{"formula": "SnPt3Te8", "sg": "P-3m1", "case": "+2% biaxial strain in the (0001) plane", "xc": "HSE06+D3(BJ)", "calculated band gap [eV]": 0.00}
{"formula": "Zr2V2Ge3", "sg": "C2/m, No. 12", "xc": "DFT (PBEsol)", "calculated band gap [eV]": 0.00}
{"formula": "Zr4Cu3Ni5Sn4", "sg": "P-43m, No. 215", "case": "lattice parameters set to Zr4Ni5Ag3Sn4 values", "xc": "optB88-vdW", "calculated band gap [eV]": 0.00}
{"formula": "stannous selenide (SnSe)", "sg": "P21/m, No. 11", "case": "uniaxial [100] strain of -3%", "xc": "HSE06 hybrid DFT", "calculated band gap [eV]": 0.69, "observed": "unstrained SnSe (Pnma): band gap 0.9 eV (approximate)"}
{"formula": "MgZnSe2", "sg": "P3m1, No. 156", "case": "uniaxial [0001] strain of +1.5%", "xc": "DFT (PBEsol)", "calculated band gap [eV]": 1.53}
{"formula": "Ti2ZrC", "sg": "P63/mmc, No. 194", "xc": "r2SCAN meta-GGA", "calculated band gap [eV]": 0.00}
{"formula": "α-O", "sg": "C2/m", "case": "started as C2/m", "xc": "DD-RSH-CAM", "calculated band gap [eV]": 11.25}
{"formula": "Ba2GeSe2S2", "sg": "P21/m, No. 11", "case": "lattice parameters set to Ba2SiSe2S2 values", "xc": "r2SCAN50", "calculated band gap [eV]": 5.20}
{"formula": "CsKTeF6", "sg": "P312, No. 149", "case": "sheared by +3.6% between the [0001] and [11-20] axes", "xc": "SCAN", "calculated band gap [eV]": 4.48}
{"formula": "Mg2V2O7", "sg": "P-1", "case": "-3% biaxial strain in the (001) plane", "xc": "M06-SX", "calculated band gap [eV]": 5.44}
{"formula": "niobium gallium carbide (Nb2GaC)", "sg": "R-3m, No. 166", "case": "lattice parameters set to V2GaC values", "xc": "HSE12s", "calculated band gap [eV]": 0.00}
{"formula": "CdMg4Se3Te2", "sg": "Cm, No. 8", "xc": "HISS", "calculated band gap [eV]": 2.79}
{"formula": "Mn3Ge", "sg": "Pm-3m, No. 221", "case": "sheared by +4.5% between the [001] and [110] axes", "xc": "r2SCAN meta-GGA", "calculated band gap [eV]": 0.00, "observed": "unstrained Mn3Ge (phase not stated): band gap 0 eV (a metal, no gap)"}
{"formula": "In2Ni3As", "sg": "R-3m", "xc": "AM05", "calculated band gap [eV]": 0.00}
{"formula": "Mo4Te5S3", "sg": "Cm, No. 8", "xc": "HSE06 hybrid DFT", "calculated band gap [eV]": 1.08}
{"formula": "Sc3Hf2N4", "sg": "R-3m", "case": "-0.5% uniaxial strain along [0001]", "xc": "HSE06 hybrid DFT", "calculated band gap [eV]": 0.00}
{"formula": "SnNb2O6", "sg": "C2/c", "case": "-3.6% uniaxial strain along [100]", "xc": "HSE12", "calculated band gap [eV]": 2.73, "observed": "unstrained SnNb2O6 (C2/c): optical gap 2.3 eV (powder, diffuse reflectance)"}
{"formula": "Si4Ge3Sn", "sg": "Pmm2, No. 25", "case": "biaxially strained by +3% in the (010) plane", "xc": "B3LYP", "calculated band gap [eV]": 1.33}
{"formula": "Ag4TeS5", "sg": "I4/m, No. 87", "case": "pressurized to 5 GPa", "xc": "HSE06 hybrid DFT", "calculated band gap [eV]": 0.00}
{"formula": "lead monotelluride (PbTe)", "sg": "P63/mmc, No. 194", "case": "uniaxial [0001] strain of +2%", "xc": "HSE06 hybrid DFT", "calculated band gap [eV]": 0.46, "observed": "unstrained PbTe (face-centred cubic): band gap 0.29 eV"}
{"formula": "MnPt2Co3", "sg": "C2/m, No. 12", "case": "uniaxial [010] strain of -0.75%", "xc": "DFT (PBEsol)", "calculated band gap [eV]": 0.00}
{"formula": "Ag2Te2O7", "sg": "Imma, No. 74", "case": "biaxially strained by +1.5% in the (001) plane", "xc": "r2SCAN meta-GGA", "calculated band gap [eV]": 0.00}
{"formula": "Ti6Ga2O", "sg": "Fm-3m", "xc": "HSE06 hybrid DFT", "calculated band gap [eV]": 0.39}
{"formula": "C6H16Al2Cl4N2", "sg": "P-1, No. 2", "case": "uniaxial [010] strain of -0.5%", "xc": "HISS", "calculated band gap [eV]": 7.72}
{"formula": "MgHg2ZnO4", "sg": "Pmm2, No. 25", "xc": "MGGAC", "calculated band gap [eV]": 0.00}
{"formula": "YAlI", "sg": "P-3m1, No. 164", "xc": "HSE06+D3(BJ)", "calculated band gap [eV]": 0.00}
{"formula": "Pb2HgO2Cl2", "sg": "C2/m, No. 12", "xc": "DFT-LDA", "calculated band gap [eV]": 2.08}
{"formula": "C4H5N3O2", "sg": "P1", "case": "+1% uniaxial strain along [010]", "xc": "DD-r2SCANH", "calculated band gap [eV]": 5.05}
{"formula": "YLu2Sc3Pd6", "sg": "Immm, No. 71", "case": "uniaxial [001] strain of -1%", "xc": "HISS", "calculated band gap [eV]": 0.00}
{"formula": "Mn3B", "sg": "Pnma, No. 62", "xc": "BEEF-vdW", "calculated band gap [eV]": 0.00}
{"formula": "PS2", "sg": "C2/m", "xc": "DFT-LDA", "calculated band gap [eV]": 0.57}
{"formula": "Mn2Pt10AsP", "sg": "I4/mmm, No. 139", "case": "ferromagnetic", "xc": "HSE06 hybrid DFT", "calculated band gap [eV]": 0.00}